Calculated properties

Crystal	Space group	System	Functional	Remark	Result
gallium zinc oxide (amorphous, 1 Ga per 1 Zn)	-	Zn atom (bonded to 4 O at 1.92 to 2.07 Å) (the lower in coupling of 2 such), defect-free, melt-quenched sample 6	r2SCAN with semicore states	such values missed their lab check; a learned potential made the glass	electric quadrupole interaction constant C_Q(⁶⁷Zn) -21.8 MHz
sapphire (aluminium oxide)	-	Hᵢ-F_O, net magnetization 1 μB (q = +1), 0 μB (q = 0)	r²SCAN	one charge is never the lowest (negative U); one vibration describes it poorly; such values missed their lab check	Huang–Rhys factor for lattice relaxation after the charge-state change 0 → +1, evaluated in charge state +1 62; effective phonon energy ħΩ in charge state +1, along the +1/0 configuration coordinate 43 meV; Huang–Rhys factor for lattice relaxation after the charge-state change +1 → 0, evaluated in charge state 0 46; effective phonon energy ħΩ in charge state 0, along the +1/0 configuration coordinate 53 meV; photoluminescence linewidth at 0 K for recombination of a conduction-band electron with the defect in charge state +1 0.62 eV
beta-trisilicon tetranitride	P6₃/m	O_N-B_Si, 3-fold Si-coordinated N site, mean distance 1.74 Å, total magnetic moment 1 μB for q = -1 and 0 μB for q = -2, metastable configuration for q = -1	r²SCAN	one charge is never the lowest (negative U); the pair isn't bound at some charges; this method missed its lab check	(-/2-) double acceptor level above the valence band 3.55 eV; (-/2-) double acceptor level below the conduction band 1.44 eV
bixbyite In₂O₃(111) ALD starting surface with 3.4 bridging hydroxyls (OH) per nm²	-	reaction O-SnBr3* + H2O → O-SnBr2(OH)* + HBr (co-reactant's ligand exchange; following O-H* + SnBr4 → O-SnBr3* + HBr; the grafted Sn is bonded to one O and one OH of the surface), 1.78 nm² slab cell	r2SCAN+rVV10	not checked against measurements	adsorption energy before reaction (negative if bound) -1.11 eV; E_rxn (separated products vs. separated reactants) 0.69 eV; reaction energy from separated reactants to adsorbed products, before desorption 0.34 eV; E_des of the gaseous product 0.35 eV
a-SiO₂ (4.1 OH/nm²)	-	reaction O-H* + SiMe4 → O-SiMe3* + CH4 (first ligand exchange), periodic cell with a 1.45 nm² cross section	transition-state theory on HSE06-D3(BJ)//r2SCAN+rVV10	r2SCAN+rVV10 missed its lab check on barriers; one patch of a glass that a learned potential made; the reference surface relaxed to a lower form	log10(r/s⁻¹) per free site from the gas at 1 Torr and 100 °C -12.4; log10(r/s⁻¹) per free site from the gas at 1 Torr and 200 °C -9.4; log10(r/s⁻¹) per free site from the gas at 1 Torr and 300 °C -7.4; log10(r/s⁻¹) per free site from the gas at 1 Torr and 400 °C -6.0; log10 of the rate constant (s⁻¹) for reaction from the adsorbed state at 100 °C -9.5; log10 of the rate constant (s⁻¹) for reaction from the adsorbed state at 200 °C -4.7
amorphous In-Ga-Zn oxide (In:Ga:Zn = 2:1:2)	-	O atom (bonded to 1 In and 2 Ga; 3.09 Å from the defect) at an O vacancy holding one H (charge +1; as H on metal; the missing O was bonded to 2 Ga and 1 Zn; nearest metals Ga at 1.7 Å, Zn at 2.1 Å, Ga at 2.8 Å, Zn at 2.9 Å and In at 3.4 Å)	LAK on r2SCAN geometries	such values missed their lab check; a learned potential made the glass; includes a lasting rearrangement of the glass	electric quadrupole coupling constant C_Q of the O-17 nucleus 5.04 MHz
the reaction 5 TiI4(g) + 32 SiHCl3(g) → Ti5Si3(s) + 9 SiCl4(g) + 20 SiCl3I(g) + 16 H2(g)	-	-	RPBE//rev-vdW-DF2	this method missed its lab check, putting depositions too far uphill	reaction energy (electronic) 7.31 eV; free energy change of the reaction at 200 °C, 1 bar of each gas 4.18 eV; free energy change of the reaction at 300 °C, 1 bar of each gas 3.66 eV; free energy change of the reaction at 400 °C, 1 bar of each gas 3.12 eV
formation of HfF₃* and HF* from HfF₄* and H* on the silicon-terminated HfSi(210) surface (indexed with b < c < a)	-	-	rev-vdW-DF2	-	transition-state Hf–F bond length for the bond being broken 4.64 Å; transition-state F–H distance for the bond being formed 0.95 Å; magnitude of the imaginary vibrational wavenumber at the saddle point, slab kept rigid 46 cm⁻¹; net Bader charge of the adsorbate at the transition state -0.16 e; zero-point vibrational energy correction to the forward reaction barrier 0.04 eV
Ta	P42/mnm	Ni migration by the interstitial mechanism	optB86b-vdW on r2SCAN geometries	the same calculation in r2SCAN missed its lab check; a lower path may be missing	E_saddle,max − E_sub 2.78 eV
Si(OH)₂F–OSiH₃ + H2O (aqueous Si–O cleavage, SiO₂ cluster model)	-	cluster-continuum, 1 added explicit waters, pure H2O, addition–elimination via an adduct	r2SCAN-D4/SMD//B3LYP-D4	this method missed its lab check	reactant-complex free energy at 25 °C, referenced to the free reactants 2.5 kJ mol⁻¹; G_rel of the 1st TS (forming Si–O bond, 25 °C, zero at separated reactants) 37.2 kJ mol⁻¹; G_rel of the 1st intermediate (adduct, T = 25 °C, referenced to separated reactants) 33.0 kJ mol⁻¹; ΔG‡ of TS2 (2 H transfers) measured from the separated reactants at 25 °C 69.3 kJ mol⁻¹; G_rel of the product complex (25 °C, reference: infinitely separated reactants) 19.4 kJ mol⁻¹
Ni at the coincidence-site-lattice (CSL) interface of Cu(111) and trigonal Ta₂N(0001) with Ta termination	-	A = 0.72 nm² per solute, coincidence lattice of 13:9 surface meshes, azimuthal rotation 13.9°, Ta₂N strained by -1.2% and -1.2%	r²SCAN	this method missed its lab check; an idealized interface, with no sites tried inside the Ta2N; the conductor would break within itself first	change in ideal work of separation per segregant atom, Rice-Wang thermodynamic model, segregant on the Cu fracture surface (negative if embrittling) 0.28 eV; change in work of separation per unit area (solute on the Cu fracture surface) 0.06 J m⁻²
polar orthorhombic ZrO₂ doped with 3.12% Mg (cation-site basis) with both compensating (1.56%) and uncompensated (3.12%) vacancies on the O sites	-	zero stress, one Zr₃₁MgO₆₁ SQS supercell, coherent switching path through the t-phase	r²SCAN	not checked against measurements	activation barrier for ferroelectric switching 41.3 meV per formula unit; total energy change on polarization reversal with the dopant configuration frozen 19.2 meV per formula unit; spontaneous polarization P_s (half the switched charge along c) 47.7 μC/cm²
a regular As-As bond near the interface of Al2O3 on As-terminated GaAs(001)	-	1.0 Å into the GaAs from interface 1, the upper As-terminated (001) face of GaAs against Al2O3, total charge 0, reaction: As-As + NH3 → As-NH2 + H-As	r2SCAN+rVV10	one path at one site in one model; the products have a lower arrangement; not checked against measurements	final-state energy on the reaction path, measured from the unreacted neutral site and isolated NH₃ 0.90 eV
rutile TiO2	P42/mnm	Cu on Ti's site, net spin 4 μB at charge +1 and 3 μB at charge 0	HSE	the same atoms are lower as another defect; depends on the cell's size	generalized coordinate change ΔQ, charge states +1/0 3.44 amu^½ Å; max. atomic displacement, +1/0 0.24 Å
clean Mo(110)	-	intact adsorbed SiH3(NMe2), θ = 0.89 nm⁻²	r2SCAN on r2SCAN+rVV10 geometries	at best metastable, as a reacted form is lower	adsorbate-modified work function 4.02 eV
amorphous In-Ga-Zn oxide (In:Ga:Zn = 1:2:1)	-	Ga atom (bonded to 5 O; 2.51 Å from the defect) at interstitial H (charge +1; as a hydroxyl; nearest metals Zn at 2.4 Å, Ga at 2.5 Å, In at 2.7 Å, Zn at 2.8 Å and Zn at 2.9 Å)	r²SCAN	such values missed their lab check; a learned potential made the glass	⁷¹Ga quadrupolar coupling constant C_Q -12.9 MHz; η_Q 0.59
decomposition of adsorbed Al(CH₃)₃Cl to adsorbed Al(CH₃)₂Cl and adsorbed CH₃ on the Ni(111) surface	-	-	harmonic transition-state theory on r2SCAN+rVV10//rev-vdW-DF2	the same calculation in rev-vdW-DF2 missed its lab check on barriers; a bond is so stretched that an adsorbate may be little more than its pieces; a pose with a barely broken bond is lower; only an estimate, as no saddle converged	log10 k_b (s⁻¹ per site, unit coverages) at 300 °C 9.2
bare β-Ga2O3(010)	-	O atom (bonded to C, and to 2 Ga of the surface) of intact adsorbed HCOOH, coverage 0.73 per nm²	HSE06 ΔSCF on r2SCAN+rVV10 geometries	not checked against measurements; the surface is metastable, as it has a lower form; at best metastable, as a reacted form is lower; a bond of the surface opens	O 1s binding energy shift relative to O bonded to C in gas-phase HCOOH -1.46 eV
an O vacancy near the interface of amorphous SiO2 on β-Ga2O3(-201)	-	5.7 Å into the amorphous SiO2 from interface 1, at a site bonded to 2 Si	TASK	one site in one model; not converged with the cell's size; the same calculation in HSE06 missed its lab check	spacing of the (q/q−1) and (q+1/q) charge transition levels, U_eff = ε(q/q−1) − ε(q+1/q), at q = +1 -1.89 eV
the reaction SiH3Cl* → SiH2Cl* + H* on Co/Si-terminated CoSi(100) precovered with 8.5 Cl per nm²	-	1.17 nm² cell	harmonic transition-state theory on RPBE//rev-vdW-DF2	the surface itself rearranges; an adsorbed state may be short-lived; the reactant is unbound in this method, so this means little	log10 of the forward rate constant in s⁻¹ at 200 °C -9.2; log10 of the forward rate constant in s⁻¹ at 300 °C -5.7; log10 of the forward rate constant in s⁻¹ at 400 °C -3.3
clean W(110)	-	N atom (in C4H12N2Ti; bonded to 2 C and Ti) of the adsorbed product of the step Ti(NMe2)3* → Ti(NMe2)2* + NMe2* (earlier: Ti(NMe2)4 dissociates at its bond to NMe2), θ = 0.88 nm⁻²	RPBE ΔSCF on r2SCAN+rVV10 geometries	its lab check passed, but had no case like this; the product may have lower forms; the hole is probably overscreened in this small cell	N 1s core-level binding energy relative to E_F (calibrated against one experimental peak) 397.76 eV
gas-phase IrCl₃ + AlI₃ ligand-exchange product complex before dissociation into IrCl₂I and AlClI₂	-	triplet state	ωB97X-D3(BJ)	-	aluminum–chlorine distance for the bond that the reaction forms 2.07 Å; Al-Cl MBO (bond formed on reaction) 1.25
the reaction Ru(EtCp)2* → Ru(cyclo[C(CH2CH3)CCHCHCH])(EtCp)* + H* on Ru(10-15) precovered with 11.8 H per nm²	-	1.69 nm² cell	optB88-vdW//rev-vdW-DF2	the same calculation in rev-vdW-DF2 missed its lab check on clean surfaces' barriers; an adsorbate's ring lies on the surface, and has nearly left its metal; an adsorbed state may be short-lived	activation energy (E_a) relative to the adsorbed reactant state 1.08 eV
VSi2	P6222	interstitial S, most stable site, S next to 4 Si and 4 V, S taken from S2 gas	PBEsol on rescaled r2SCAN geometries	not checked against measurements	E_sol (no ZPE) 4.26 eV; solution energy with zero-point vibrational energy (ZPVE) evaluated at the r2SCAN level 4.30 eV